Relaxed structures from a DFT study of Ga on Al's site near the interface of Al2O3 on Al0.25Ga0.75N(0001)

They can include metastable forms and reference structures, such as a clean host or a free molecule. Learned potentials proposed many of the starting structures, and made any amorphous part.

A periodic cell (Al70Ga57H4N75O79, charge +1, net moment 1 μB), relaxed in HSE06:
285
Lattice="11.4785 0 0 -0.4415 11.47 0 -0.3357 -0.4538 23.5157" pbc="T T T"
N 3.49 0.888 0.01
N 5.568 3.18 0.013
N 7.846 5.505 0.05
N 2.522 3.999 0.11
N 10.947 4.8 0.098
N 0.796 10.095 0.054
N 0.356 1.684 0.192
N 4.709 6.295 0.197
N 6.922 8.604 0.172
N 3.943 9.329 0.249
N 6.53 0.158 0.311
N 1.733 7.086 0.275
N 10.043 7.846 0.31
N 9.115 10.924 0.31
N 8.714 2.42 0.437
Al 5.172 1.457 0.724
Ga 2.185 2.179 0.724
Ga 7.307 3.757 0.674
Ga 10.531 3.026 0.763
Ga 4.309 4.47 0.76
Ga 1.224 5.265 0.801
Ga 9.571 6.008 0.807
Ga 6.534 6.778 0.772
Al 3.483 7.576 0.847
Ga 2.563 10.624 0.758
Ga 10.956 11.342 0.809
Al 8.261 0.651 0.918
Ga 0.355 8.357 0.851
Ga 8.669 9.088 0.891
Al 5.656 9.831 0.861
N 5.167 1.395 2.666
N 2.149 2.17 2.695
N 10.519 2.973 2.712
N 7.387 3.731 2.681
N 4.31 4.49 2.715
N 6.519 6.801 2.725
N 3.394 7.56 2.731
N 5.653 9.89 2.744
N 2.546 10.669 2.716
N 10.943 11.371 2.748
N 8.233 0.665 2.782
N 1.234 5.304 2.75
N 9.608 6.014 2.756
N 0.388 8.309 2.789
N 8.722 9.089 2.806
Al 3.438 0.931 3.336
Ga 5.628 3.193 3.321
Ga 2.544 3.977 3.343
Ga 4.749 6.284 3.349
Ga 3.861 9.365 3.349
Al 6.488 0.178 3.35
Ga 0.366 1.694 3.361
Ga 8.728 2.474 3.35
Ga 10.947 4.755 3.387
Ga 7.827 5.508 3.357
Al 1.678 7.047 3.374
Ga 10.065 7.807 3.383
Ga 6.949 8.581 3.405
Ga 0.806 10.116 3.399
Ga 9.166 10.88 3.406
N 6.514 0.179 5.246
N 3.401 0.898 5.252
N 0.309 1.722 5.314
N 8.778 2.477 5.307
N 5.64 3.215 5.276
N 2.54 3.978 5.293
N 10.923 4.709 5.34
N 7.807 5.545 5.307
N 4.791 6.315 5.305
N 1.661 7.036 5.272
N 10.031 7.839 5.332
N 3.835 9.388 5.298
N 0.822 10.128 5.342
N 6.985 8.564 5.353
N 9.171 10.838 5.351
Ga 8.281 0.681 5.925
Ga 5.17 1.431 5.904
Ga 2.094 2.194 5.946
Al 10.5 2.959 5.945
Ga 7.41 3.735 5.915
Ga 4.316 4.508 5.891
Ga 9.6 6.028 5.923
Al 6.526 6.807 5.909
Ga 3.426 7.582 5.915
Ga 0.345 8.329 5.938
Al 8.731 9.085 5.936
Ga 5.627 9.868 5.917
Al 2.548 10.633 5.925
Ga 11.388 -0.081 5.968
Ga 1.221 5.255 5.95
N 4.268 4.498 7.832
N 6.531 6.809 7.796
N 8.75 9.102 7.83
N 2.564 10.61 7.826
N -0.059 -0.049 7.924
N 8.283 0.709 7.884
N 5.158 1.448 7.855
N 2.056 2.23 7.923
N 10.496 2.907 7.856
N 7.434 3.703 7.867
N 1.249 5.228 7.926
N 9.615 6.015 7.863
N 3.431 7.625 7.869
N 0.347 8.319 7.887
N 5.583 9.879 7.864
Ga 5.625 3.239 8.441
Ga 4.756 6.301 8.415
Ga 6.959 8.62 8.439
Ga 6.501 0.195 8.503
Ga 3.393 0.924 8.51
Al 0.328 1.693 8.541
Al 8.746 2.454 8.458
Al 2.57 3.972 8.479
Ga 10.905 4.721 8.501
Ga 7.837 5.526 8.466
Ga 1.677 7.055 8.506
Ga 10.056 7.797 8.504
Al 3.854 9.382 8.47
Ga 0.808 10.098 8.54
Ga 9.192 10.891 8.502
N 8.773 2.478 10.342
N 4.768 6.282 10.337
N 5.602 3.274 10.38
N 2.649 3.983 10.393
N 7.806 5.541 10.416
N 6.937 8.702 10.375
N 3.851 9.419 10.369
N 6.464 0.211 10.469
N 3.366 0.895 10.481
N 0.301 1.688 10.495
N 10.872 4.703 10.473
N 1.691 7.03 10.483
N 10.059 7.765 10.452
N 0.848 10.05 10.509
N 9.212 10.892 10.453
Ga 7.402 3.721 10.919
Ga 1.23 5.201 10.889
Ga 5.123 1.515 11.025
Al 10.455 2.938 11.038
Al 4.38 4.565 10.985
Ga 6.503 6.872 10.961
Ga 3.493 7.601 10.968
Ga 8.746 9.113 10.997
Al 5.593 9.912 10.986
Ga 8.282 0.699 11.059
Ga 2.082 2.232 11.062
Ga 0.338 8.258 11.141
Al 2.552 10.607 11.116
Ga -0.061 -0.175 11.185
Ga 9.535 6.015 11.16
H 8.334 0.757 12.603
O 1.143 4.981 12.722
O 6.604 7.359 12.729
O 5.334 9.912 12.729
O 7.336 3.369 12.757
O 4.727 4.757 12.756
O 3.875 7.482 12.773
O 9.076 8.972 12.822
O 4.744 2.009 12.854
O 10.403 2.975 12.869
O 2.593 10.807 12.916
O 1.87 2.413 12.998
O 8.999 6.119 12.997
O 0.234 7.881 13.049
O -0.243 10.751 13.003
Al 5.687 3.383 13.622
Al 8.162 7.662 13.555
Al 8.762 2.841 13.746
Al 0.511 3.546 13.662
Al 5.319 8.295 13.688
Al 3.987 6.042 13.795
Al 0.831 6.371 13.776
Al 4.17 10.734 13.831
Al 10.58 9.208 13.935
Al 3.327 2.152 13.981
Al 1.131 11.168 14.201
O -0.37 5.372 14.609
O 2.402 6.16 14.649
O 8.697 1.292 14.672
O 5.546 0.391 14.844
O 4.147 3.514 14.85
Al 9.324 5.703 14.766
O 6.961 8.578 14.763
O 5.102 6.78 14.91
O 4.24 9.306 14.863
O 3.083 0.696 15.014
O 9.582 7.591 14.981
O 0.402 0.782 15.128
O 6.685 2.914 15.089
O 9.027 3.953 15.055
O 0.75 9.657 15.124
O 9.465 10.177 15.131
Al 10.137 0.42 15.321
O 0.801 3.33 15.407
Al 7.038 1.105 15.453
O 7.523 5.855 15.525
Al 7.989 9.551 15.862
Al 6.505 7.238 15.995
Al 7.492 4.15 16.171
Al -0.137 4.728 16.319
Al 4.503 0.748 16.363
Al 2.352 6.325 16.421
Al 4.026 9.018 16.549
O 7.318 11.048 16.471
Al 0.539 1.904 16.58
Al 4.351 3.845 16.587
O 2.513 8.079 16.723
O 9.741 5.693 16.834
Al 1.003 9.104 16.763
O 10.266 1.176 16.909
O 0.754 6.078 16.913
Al 9.639 7.473 16.867
O 7.985 8.171 16.984
O 6.15 1.352 17.055
O 3.806 2.255 17.151
O 5.928 4.416 17.225
O 5.312 7.946 17.217
O 3.284 5.106 17.292
O 10.829 8.737 17.282
O 3.969 10.651 17.3
O -0.247 3.372 17.547
O 8.473 3.708 17.671
Al 9.621 2.435 17.932
Al 7.142 0.311 17.966
O 1.467 1.344 18.05
O 1.596 9.795 18.348
Al 9.078 5.281 18.556
O 8.389 1.213 18.844
Al 3.277 2.244 18.838
O 9.725 7.14 18.879
Al 5.07 7.586 18.937
Al 5.875 4.568 19.036
Al 10.286 9.148 18.953
Al 1.558 -0.105 19.1
O 8.688 10.044 19.101
O 5.91 10.703 19.102
O -0.587 10.867 19.141
O 2.099 3.598 19.206
Al 2.929 5.221 19.234
Al 4.087 10.56 19.215
Al 0.281 3.361 19.331
O 4.647 5.928 19.304
O 3.751 8.729 19.265
O 1.7 6.561 19.361
Al 9.901 0.304 19.452
O 3.404 0.519 19.454
O 10.464 2.091 19.517
O 4.785 3.21 19.529
O 10.655 4.847 19.461
Al 1.957 8.361 19.522
O 7.518 5.119 19.566
Al -0.164 6.568 19.678
Al 7.134 9.587 19.686
O 6.505 8.006 19.79
O 0.137 8.415 19.944
Ga 8.394 2.061 20.796
O 1.586 -0.349 21.008
O 9.366 0.467 21.193
O 6.675 1.968 21.184
O 0.537 3.513 21.202
O 3.046 5.029 21.168
O 3.98 10.531 21.187
O 2.051 8.588 21.341
O 3.393 2.199 21.403
Al 5.207 2.872 21.419
O 8.933 3.787 21.391
O 5.789 4.68 21.423
O 10.815 6.277 21.44
Al 7.575 5.062 21.522
O 7.263 9.669 21.454
Al 3.179 0.37 21.552
O 8.016 6.846 21.594
O 4.827 7.562 21.589
O 10.022 9.189 21.588
Al 0.478 9.514 21.62
Al 2.232 3.553 21.744
Al 10.598 4.467 21.707
Al 6.625 8 21.742
Al 4.462 5.818 21.846
Al 3.67 8.922 21.9
Al 9.631 7.454 21.999
Al 8.757 10.393 22.01
H 0.009 1.209 22.689
H 6.236 -0.309 22.803
H 1.37 6.66 22.772

A periodic cell (Al70Ga57H4N75O79), relaxed in HSE06:
285
Lattice="11.4785 0 0 -0.4415 11.47 0 -0.3357 -0.4538 23.5157" pbc="T T T"
N 3.485 0.889 0.013
N 5.574 3.183 0.039
N 2.522 4.001 0.119
N 10.943 4.797 0.12
N 7.832 5.504 0.074
N 0.797 10.094 0.064
N 0.348 1.685 0.204
N 8.711 2.405 0.196
N 4.704 6.293 0.205
N 6.913 8.599 0.189
N 6.529 0.166 0.32
N 1.728 7.084 0.283
N 10.035 7.843 0.329
N 3.94 9.332 0.253
N 9.11 10.92 0.331
Al 5.168 1.462 0.724
Ga 2.177 2.181 0.722
Ga 7.332 3.736 0.703
Ga 10.477 3.011 0.76
Ga 4.313 4.466 0.764
Ga 1.216 5.257 0.807
Ga 9.561 6.002 0.811
Ga 6.529 6.771 0.783
Al 3.48 7.576 0.847
Ga 2.561 10.627 0.758
Ga 10.952 11.341 0.809
Al 8.275 0.709 0.891
Ga 0.349 8.356 0.853
Ga 8.66 9.092 0.901
Al 5.656 9.839 0.863
N 5.163 1.397 2.672
N 2.145 2.171 2.699
N 10.508 2.972 2.711
N 7.387 3.731 2.696
N 4.307 4.492 2.726
N 6.513 6.802 2.738
N 3.39 7.563 2.734
N 5.651 9.893 2.749
N 2.544 10.671 2.72
N 8.233 0.682 2.766
N 1.231 5.304 2.759
N 9.603 6.015 2.766
N 0.385 8.31 2.795
N 8.716 9.091 2.817
N 10.941 11.373 2.752
Al 6.492 0.185 3.339
Al 3.435 0.933 3.334
Ga 5.627 3.196 3.321
Ga 2.541 3.977 3.343
Ga 3.859 9.368 3.346
Ga 0.358 1.699 3.354
Ga 8.726 2.478 3.354
Ga 10.942 4.75 3.382
Ga 7.822 5.508 3.36
Ga 4.744 6.285 3.351
Al 1.674 7.047 3.374
Ga 10.061 7.807 3.382
Ga 6.944 8.582 3.406
Ga 0.802 10.118 3.396
Ga 9.157 10.889 3.394
N 6.515 0.18 5.24
N 3.399 0.899 5.252
N 0.307 1.723 5.312
N 8.777 2.478 5.313
N 5.638 3.215 5.279
N 2.538 3.978 5.296
N 10.922 4.708 5.341
N 7.805 5.546 5.313
N 4.789 6.316 5.309
N 1.659 7.037 5.273
N 10.03 7.839 5.333
N 3.834 9.388 5.297
N 0.82 10.129 5.342
N 9.167 10.84 5.346
N 6.983 8.564 5.356
Ga 8.28 0.681 5.922
Ga 5.17 1.431 5.898
Ga 2.091 2.194 5.942
Al 10.499 2.959 5.944
Ga 7.409 3.735 5.915
Ga 4.314 4.508 5.888
Ga 1.218 5.255 5.947
Ga 9.599 6.027 5.92
Al 6.524 6.808 5.908
Ga 3.424 7.583 5.912
Ga 0.343 8.329 5.934
Al 8.73 9.087 5.929
Ga 5.626 9.87 5.911
Al 2.546 10.633 5.921
Ga 11.385 -0.08 5.96
N 5.157 1.447 7.849
N 4.267 4.497 7.829
N 6.531 6.809 7.796
N 8.751 9.1 7.825
N 2.564 10.609 7.822
N -0.059 -0.049 7.918
N 8.282 0.707 7.881
N 2.056 2.229 7.92
N 10.497 2.906 7.855
N 7.435 3.702 7.867
N 1.249 5.228 7.924
N 9.616 6.013 7.861
N 3.43 7.624 7.865
N 0.346 8.317 7.883
N 5.583 9.878 7.858
Ga 5.625 3.237 8.435
Ga 4.756 6.3 8.411
Ga 6.959 8.62 8.435
Ga 6.499 0.194 8.497
Ga 3.393 0.923 8.506
Al 0.328 1.691 8.539
Al 8.747 2.451 8.455
Al 2.57 3.972 8.476
Ga 10.905 4.72 8.501
Ga 7.838 5.525 8.464
Ga 1.677 7.055 8.503
Ga 10.056 7.795 8.501
Al 3.855 9.38 8.464
Ga 0.807 10.096 8.532
Ga 9.193 10.888 8.496
N 8.776 2.473 10.338
N 4.769 6.28 10.331
N 5.603 3.272 10.371
N 2.652 3.982 10.387
N 7.81 5.539 10.412
N 10.061 7.762 10.448
N 6.938 8.701 10.369
N 3.854 9.416 10.361
N 9.214 10.886 10.444
N 6.461 0.208 10.459
N 3.367 0.893 10.475
N 0.303 1.684 10.491
N 10.875 4.7 10.472
N 1.694 7.03 10.477
N 0.85 10.045 10.497
Ga 7.404 3.718 10.912
Ga 1.234 5.201 10.886
Ga 5.123 1.515 11.021
Al 10.457 2.934 11.038
Al 4.383 4.563 10.982
Ga 6.503 6.869 10.955
Ga 3.496 7.599 10.966
Ga 8.747 9.109 10.996
Al 5.593 9.91 10.983
Ga 8.281 0.691 11.051
Ga 2.084 2.232 11.061
Ga 0.34 8.256 11.14
Al 2.553 10.602 11.104
Ga -0.059 -0.183 11.179
Ga 9.538 6.012 11.166
H 8.319 0.72 12.591
O 7.337 3.366 12.744
O 4.739 4.761 12.747
O 1.157 4.989 12.715
O 6.606 7.352 12.719
O 5.331 9.911 12.723
O 4.741 2.019 12.84
O 3.883 7.482 12.768
O 9.076 8.959 12.817
O 10.407 2.977 12.863
O 2.592 10.785 12.899
O 1.88 2.427 12.984
O 9.006 6.112 13
O 0.24 7.872 13.042
O -0.239 10.727 12.985
Al 5.694 3.381 13.622
Al 8.165 7.648 13.552
Al 8.758 2.848 13.745
Al 0.514 3.561 13.661
Al 5.328 8.298 13.689
Al 4.001 6.042 13.791
Al 0.84 6.37 13.781
Al 4.164 10.739 13.831
Al 10.582 9.192 13.94
Al 3.33 2.157 13.977
Al 1.145 11.149 14.182
O 8.701 1.277 14.618
O -0.363 5.355 14.592
O 2.416 6.166 14.642
O 6.974 8.564 14.747
O 5.557 0.398 14.812
O 4.158 3.522 14.839
Al 9.335 5.704 14.787
O 5.111 6.782 14.907
O 4.25 9.309 14.862
O 3.116 0.676 14.98
O 9.029 3.954 15.045
O 9.598 7.599 14.98
O 0.452 0.795 15.064
O 6.703 2.908 15.077
O 0.755 9.643 15.115
O 9.487 10.193 15.11
Al 10.178 0.444 15.256
Al 7.057 1.082 15.431
O 0.846 3.35 15.394
O 7.527 5.85 15.525
Al 8.017 9.541 15.833
Al 6.518 7.239 16
Al 7.508 4.137 16.176
Al 4.529 0.748 16.349
Al -0.117 4.74 16.323
Al 2.364 6.342 16.414
O 7.283 11.009 16.402
Al 0.555 1.93 16.552
Al 4.358 3.852 16.581
Al 4.036 9.027 16.55
O 2.524 8.094 16.722
O 10.318 1.284 16.775
O 9.75 5.689 16.812
Al 0.997 9.101 16.763
O 0.748 6.137 16.86
Al 9.649 7.469 16.898
O 6.164 1.332 17.031
O 7.992 8.171 16.97
O 3.823 2.256 17.123
O 5.934 4.413 17.22
O 5.317 7.946 17.217
O 3.274 5.104 17.283
O 10.815 8.767 17.288
O 3.961 10.658 17.294
O -0.203 3.411 17.546
O 8.495 3.702 17.665
Al 7.173 0.282 17.927
Al 9.616 2.383 17.949
O 1.523 1.327 17.992
O 1.572 9.798 18.351
O 8.498 1.097 18.645
Al 9.078 5.247 18.552
Al 3.238 2.229 18.79
O 9.728 7.12 18.855
Al 5.066 7.589 18.939
Al 5.879 4.555 19.037
Al 10.283 9.2 18.959
Al 1.527 -0.093 19.091
O 5.907 10.701 19.082
O 2.091 3.593 19.21
Al 2.929 5.212 19.24
O 8.689 10.005 19.206
Al 4.088 10.571 19.211
O -0.626 10.916 19.156
Al 0.267 3.373 19.334
O 4.644 5.929 19.297
O 3.741 8.734 19.261
O 1.687 6.56 19.353
O 3.396 0.525 19.467
O 10.561 2.061 19.474
O 4.751 3.221 19.515
O 10.643 4.851 19.483
Al 1.945 8.364 19.521
Al 9.859 0.383 19.552
O 7.513 5.137 19.558
Al -0.183 6.575 19.685
Al 7.114 9.604 19.724
O 6.484 8.02 19.813
O 0.12 8.428 19.947
O 1.58 -0.353 21.01
O 6.628 1.938 21.142
O 0.534 3.538 21.218
O 3.042 5.034 21.173
O 3.976 10.527 21.188
O 9.338 0.48 21.278
O 2.042 8.582 21.343
O 3.387 2.203 21.426
Al 5.189 2.862 21.394
O 5.785 4.676 21.42
Al 3.176 0.373 21.541
O 8.922 3.829 21.459
Al 7.575 5.069 21.502
O 10.813 6.29 21.454
O 7.234 9.675 21.496
O 8.007 6.853 21.608
O 4.814 7.557 21.603
O 10.026 9.181 21.628
Al 0.471 9.513 21.625
Al 2.226 3.557 21.749
Al 10.585 4.476 21.719
Ga 8.289 2.019 21.781
Al 6.612 7.999 21.757
Al 4.46 5.811 21.853
Al 3.661 8.921 21.901
Al 9.623 7.453 22.018
Al 8.752 10.372 22.028
H -0.001 1.208 22.701
H 6.222 -0.31 22.811
H 1.362 6.654 22.78

A periodic cell (Al70Ga57H4N75O79, charge +2), relaxed in HSE06:
285
Lattice="11.4785 0 0 -0.4415 11.47 0 -0.3357 -0.4538 23.5157" pbc="T T T"
N 3.478 0.892 0.01
N 5.553 3.181 0.03
N 2.512 4.002 0.105
N 10.936 4.803 0.101
N 7.839 5.518 0.06
N 0.788 10.102 0.055
N 0.332 1.695 0.204
N 4.703 6.298 0.195
N 6.918 8.611 0.171
N 3.938 9.335 0.246
N 6.526 0.166 0.318
N 1.726 7.09 0.27
N 10.036 7.856 0.309
N 9.104 10.945 0.314
N 8.682 2.457 0.524
Ga 7.285 3.77 0.606
Al 5.159 1.452 0.722
Ga 2.175 2.183 0.72
Ga 10.513 3.039 0.776
Ga 4.293 4.479 0.752
Ga 1.219 5.27 0.794
Ga 9.57 6.02 0.799
Ga 6.522 6.79 0.767
Al 3.477 7.582 0.84
Ga 0.351 8.363 0.847
Ga 2.556 10.625 0.754
Ga 10.949 11.344 0.81
Al 8.249 0.661 0.939
Ga 8.662 9.097 0.889
Al 5.649 9.834 0.858
N 5.165 1.385 2.666
N 2.15 2.167 2.692
N 10.519 2.969 2.741
N 7.41 3.706 2.694
N 4.314 4.486 2.711
N 1.236 5.303 2.746
N 6.522 6.795 2.723
N 3.396 7.557 2.726
N 5.653 9.885 2.742
N 2.546 10.665 2.714
N 8.234 0.659 2.807
N 9.616 6.016 2.752
N 0.39 8.307 2.785
N 8.723 9.086 2.804
N 10.943 11.368 2.75
Al 3.432 0.923 3.335
Ga 5.605 3.173 3.306
Ga 2.541 3.973 3.341
Ga 7.843 5.526 3.344
Ga 4.748 6.284 3.345
Ga 3.86 9.361 3.347
Al 6.481 0.166 3.356
Ga 0.378 1.682 3.367
Ga 8.746 2.447 3.378
Ga 10.956 4.764 3.39
Al 1.681 7.046 3.371
Ga 10.072 7.813 3.381
Ga 6.951 8.581 3.403
Ga 0.809 10.111 3.398
Ga 9.173 10.869 3.413
N 6.519 0.172 5.248
N 3.406 0.895 5.249
N 0.315 1.716 5.317
N 8.784 2.469 5.323
N 5.654 3.211 5.262
N 2.547 3.973 5.288
N 10.929 4.704 5.34
N 7.813 5.532 5.296
N 4.794 6.311 5.299
N 1.664 7.032 5.268
N 10.035 7.833 5.328
N 6.989 8.557 5.349
N 3.839 9.383 5.294
N 0.825 10.124 5.34
N 9.175 10.831 5.355
Ga 8.285 0.667 5.936
Ga 5.174 1.421 5.903
Ga 2.102 2.19 5.95
Ga 7.418 3.728 5.924
Ga 4.319 4.509 5.886
Ga 9.609 6.026 5.922
Al 6.525 6.805 5.903
Ga 3.427 7.58 5.915
Ga 0.351 8.325 5.939
Al 8.734 9.078 5.938
Ga 5.628 9.858 5.919
Al 2.551 10.627 5.926
Ga -0.085 -0.089 5.973
Al 10.51 2.953 5.954
Ga 1.231 5.254 5.953
N 5.165 1.445 7.85
N 4.276 4.491 7.824
N 6.538 6.801 7.788
N 8.756 9.097 7.83
N 2.569 10.605 7.824
N -0.054 -0.054 7.925
N 8.289 0.702 7.887
N 2.062 2.226 7.921
N 10.502 2.903 7.859
N 7.44 3.699 7.867
N 1.255 5.223 7.922
N 9.619 6.008 7.859
N 3.437 7.619 7.864
N 0.352 8.314 7.885
N 5.589 9.873 7.862
Ga 5.629 3.233 8.445
Ga 4.762 6.296 8.413
Ga 6.965 8.614 8.441
Ga 6.505 0.189 8.505
Ga 3.397 0.918 8.512
Al 0.335 1.688 8.547
Al 8.753 2.447 8.463
Al 2.576 3.967 8.48
Ga 10.912 4.716 8.507
Ga 7.842 5.522 8.471
Ga 1.683 7.051 8.509
Ga 10.063 7.794 8.506
Al 3.858 9.376 8.472
Ga 0.814 10.093 8.544
Ga 9.199 10.884 8.507
N 8.778 2.473 10.344
N 4.774 6.278 10.332
N 5.607 3.269 10.378
N 2.655 3.979 10.39
N 7.812 5.536 10.415
N 10.064 7.76 10.449
N 6.942 8.697 10.372
N 3.856 9.415 10.367
N 6.468 0.208 10.467
N 3.371 0.892 10.479
N 0.306 1.684 10.496
N 10.878 4.699 10.473
N 1.696 7.026 10.48
N 0.852 10.046 10.51
N 9.218 10.887 10.454
Ga 7.408 3.717 10.923
Ga 1.237 5.198 10.893
Ga 5.126 1.512 11.028
Al 10.461 2.934 11.042
Al 4.386 4.562 10.986
Ga 6.507 6.866 10.964
Ga 3.498 7.597 10.969
Ga 8.751 9.108 10.999
Al 5.597 9.906 10.987
Ga 8.287 0.693 11.059
Ga 2.087 2.229 11.066
Ga 0.344 8.254 11.144
Al 2.557 10.603 11.118
Ga -0.055 -0.179 11.19
Ga 9.541 6.011 11.165
H 8.339 0.745 12.606
O 1.149 4.981 12.723
O 6.608 7.357 12.728
O 5.338 9.909 12.728
O 7.34 3.365 12.756
O 4.735 4.758 12.752
O 3.879 7.477 12.771
O 9.081 8.969 12.822
O 4.745 2.011 12.851
O 10.406 2.976 12.87
O 2.597 10.807 12.916
O 1.87 2.413 12.998
O 9.003 6.117 12.995
O 0.238 7.879 13.047
O -0.24 10.752 13.005
Al 5.689 3.383 13.62
Al 8.166 7.661 13.557
Al 8.765 2.842 13.749
Al 0.512 3.549 13.666
Al 5.322 8.293 13.689
Al 3.991 6.038 13.796
Al 0.836 6.372 13.777
Al 4.174 10.731 13.828
Al 10.583 9.208 13.939
Al 3.328 2.151 13.979
Al 1.133 11.169 14.205
O -0.366 5.37 14.608
O 8.699 1.291 14.67
O 2.405 6.161 14.651
O 5.545 0.391 14.839
O 4.146 3.518 14.843
Al 9.329 5.702 14.765
O 6.962 8.577 14.762
O 5.105 6.778 14.91
O 4.242 9.304 14.861
O 3.081 0.698 15.013
O 9.587 7.59 14.978
O 0.402 0.78 15.136
O 6.688 2.915 15.085
O 9.031 3.952 15.058
O 0.75 9.656 15.123
O 9.465 10.176 15.132
Al 10.136 0.418 15.326
Al 7.037 1.106 15.449
O 0.803 3.33 15.412
O 7.528 5.858 15.522
Al 7.987 9.553 15.862
Al 6.506 7.238 15.995
Al 7.493 4.153 16.164
Al -0.133 4.731 16.32
Al 4.501 0.748 16.357
Al 2.353 6.328 16.421
Al 4.027 9.019 16.546
O 7.316 11.052 16.472
Al 0.538 1.907 16.582
Al 4.345 3.849 16.578
O 2.514 8.082 16.727
O 9.744 5.696 16.836
Al 1.003 9.105 16.763
O 10.262 1.177 16.916
O 0.756 6.079 16.916
Al 9.639 7.476 16.861
O 7.986 8.173 16.984
O 6.145 1.355 17.05
O 3.801 2.259 17.142
O 5.923 4.423 17.211
O 5.312 7.948 17.218
O 3.281 5.106 17.297
O 10.83 8.737 17.284
O 3.965 10.653 17.299
O -0.25 3.375 17.551
O 8.466 3.716 17.673
Al 9.615 2.443 17.928
Al 7.134 0.314 17.963
O 1.468 1.357 18.062
O 1.593 9.799 18.351
Al 9.077 5.288 18.552
O 8.375 1.22 18.85
Al 3.252 2.239 18.818
O 9.72 7.14 18.885
Al 5.067 7.589 18.936
Al 10.282 9.153 18.949
Al 5.869 4.573 19.013
Al 1.552 -0.103 19.104
O 8.683 10.05 19.104
O 5.904 10.709 19.104
O -0.592 10.873 19.138
O 2.096 3.602 19.217
Al 2.921 5.229 19.23
Al 4.082 10.563 19.21
Al 0.274 3.362 19.334
O 4.645 5.929 19.308
O 3.748 8.732 19.274
Al 9.894 0.307 19.448
O 1.693 6.567 19.366
O 3.399 0.524 19.459
O 10.446 2.101 19.522
O 4.793 3.206 19.522
O 10.648 4.848 19.475
Al 1.952 8.366 19.523
O 7.509 5.122 19.561
Al -0.169 6.574 19.68
Al 7.128 9.592 19.684
O 6.501 8.01 19.793
O 0.128 8.424 19.95
Ga 8.4 2.069 20.779
O 1.579 -0.342 21.01
O 9.363 0.475 21.195
O 6.685 1.986 21.224
O 0.528 3.509 21.207
O 3.042 5.033 21.168
O 3.979 10.539 21.19
O 2.044 8.595 21.344
O 3.4 2.205 21.411
Al 5.195 2.881 21.38
O 8.923 3.797 21.396
O 5.784 4.68 21.434
O 10.812 6.283 21.447
Al 3.176 0.374 21.544
Al 7.568 5.07 21.493
O 7.255 9.676 21.456
O 8.009 6.847 21.599
O 4.823 7.566 21.593
O 10.012 9.198 21.598
Al 0.47 9.52 21.615
Al 2.227 3.556 21.735
Al 10.592 4.474 21.696
Al 6.619 8.006 21.737
Al 4.456 5.824 21.839
Al 3.665 8.928 21.894
Al 9.625 7.463 21.994
Al 8.747 10.403 22.01
H -0.025 1.229 22.7
H 6.244 -0.303 22.81
H 1.363 6.665 22.767
